An In atom (bonded to 6 O at 2.06 to 2.35 Å) in amorphous In-Zn oxide (In:Zn = 5:1) (defect-free, quenched sample 1) was studied in HSE06 on r²SCAN geometries (remark: such values missed their lab check, which had only other elements; a learned potential made the glass), where its ¹¹⁵In C_Q equals 168 MHz.

the reaction CH3C(O)CHCCH2* + O* → CH3C(O)CHCCH* + OH* on the Mo(321) surface was studied in rev-vdW-DF2 (remark: not checked against measurements), where its reaction energy E_rxn, non-interacting separate adsorbates equals -0.08 eV.

Within r²SCAN+rVV10, FE Hf0.5Zr0.5O2(001) (Pca2_1) between Si-terminated CoSi2(001) plates with no voltage across them (4 cation planes thick, ordered alloy, fluorite-type CoSi2 strained to fit the film, abrupt single-domain model, polarization counted from cubic fluorite, at the interface that the polarization points away from) (remark: not checked against measurements; the electrode is strained by up to 5.1%) is found to have a vertical distance between the outermost film cations and the electrode's surface plane of 2.85 Å, an interface-plane rumpling on the electrode side of 0.09 Å, a Bader charge summed over the near half of the electrode, per interface area of 4.17 e/nm², a mean O Bader charge (outermost O sites of the film) of -1.50 e and a maximum vertical offset Δz of the film's O from its outermost cations (positive toward the electrode) of 1.22 Å.

Within HSE06, the Σ21 (4-21)[11-2] symmetric tilt grain boundary in rock-salt MgO (remark: from thin grains and few k-points, so it can be tenths of an eV off) is found to have a calculated electronic band gap of 5.00 eV, an E_HO − E_VBM(bulk) of 0.06 eV and an E_LUL − E_CBM,bulk of -1.48 eV.

the reaction 3 Al(CH3)3(g) + NiCl2(g) → NiAl(s) + 2 Al(CH3)2Cl(g) + 5 CH3(g) was studied in RPBE//rev-vdW-DF2 (remark: this method missed its lab check, putting depositions too far uphill), where its electronic contribution to the reaction energy equals 3.81 eV, its Gibbs free energy of reaction at 200 °C and 1 bar partial pressure of each gas equals 1.62 eV, its Gibbs free energy of reaction at 300 °C and 1 bar partial pressure of each gas equals 1.25 eV and its Gibbs free energy of reaction at 400 °C and 1 bar partial pressure of each gas equals 0.88 eV.

Within r²SCAN+rVV10, antipolar orthorhombic (Pbca) HfO2 with La on 6.25% of the cation sites and compensating vacancies on 1.56% of the O sites (stress-free, one quasi-random Hf30La2O63 cell) (remark: not checked against measurements) is found to have an energy difference from the polar Pca2_1 phase, E − E(Pca2_1) of -11.0 meV per formula unit.

Within PBE0-D3(BJ)//ωB97X-D3(BJ), gaseous InMe2(NEt2) (name: (diethylamido)dimethylindium) (remark: not checked against measurements) is found to have a VIE of 7.16 eV, an AIE of 6.58 eV, an electron affinity E(optimized neutral) − E(optimized anion) of 0.34 eV and a vertical electron detachment energy of the anion of 1.07 eV.

CaGeO3 (perovskite) (cell and ions fully relaxed at 0 GPa, Pnma) was studied in PBEsol (remark: not checked against measurements), where its lowest zone-center optical phonon frequency of the 20-atom cell without LO-TO splitting equals 142 1/cm and its max. optical phonon freq. at Γ (20-atom cell, no NAC) equals 748 1/cm.

Within ωB97X-D3(BJ), the gas-phase ligand exchange SiH2Cl2 + Al(C2H5)3 → SiHCl2CH2CH3 + AlH(C2H5)2 is found to have a Si–C internuclear separation for the new bond in the first-listed product of 1.85 Å, a Si–C Mayer bond order in the first product (new bond) of 1.10, a q_Hirshfeld(Si) in product 1 of 0.36 e, a d(Al–H) of the new bond in the second product of 1.60 Å, a BO_Mayer(Al–H) of the new bond in product 2 of 0.95 and an Al Hirshfeld charge (product 2) of 0.54 e.

the gas-phase dissociative electron attachment e⁻ + AlMe(nBu) → AlMe + nBu⁻ was studied in CCSD(T)//ωB97X-D3(BJ) (remark: not checked against measurements), where its thermochemical threshold at 0 K equals 1.62 eV.

The reaction [C5H7O2]* + Mo(C6H6)2 → [C5H7O2]Mo(C6H6)* + C6H6 at a full inhibitor layer of acetylacetone (enol) (bound by Hacac → C5H7O2* + ½ H2; 3.4 per nm²), less one molecule per cell, on clean TiN(100) (10 Pa gas pressure, 1.78 nm² cell) was studied in transition-state theory on rev-vdW-DF2//r²SCAN+rVV10 (remark: not checked against measurements; with estimated vibrations), where its k_B T² d ln k_des/dT for the gaseous product at 250 °C equals 0.30 eV and its 250 °C desorption rate constant of the gaseous product, as log10(k/s⁻¹) equals 12.9.

A Cl atom (bonded to Ge; accepting an H bond from O; one of 2 alike) of intact adsorbed GeCl2 on (101)-oriented α-cristobalite SiO2 with a single-silanol surface concentration of 4.9 × 10¹⁴ cm⁻² (adsorption density 0.61 nm⁻²) was studied in r²SCAN on r²SCAN+rVV10 geometries, where its net Bader charge of the chlorine atom in the ground state equals -0.60 e, its net Bader charge of the core-ionized chlorine atom, core-hole charge included equals 0.09 e and its gain in QTAIM electron population of the adsorbate due to the core hole (exaggerates the charge transfer) equals 0.10.